1. Ga2PdCaSi (Cmcm, orthorhombic): r2SCAN Si 3p PDOS per atom integrated over occupied states 3.1, Si 3p-band center vs. E_F (occupied states) -3.55 eV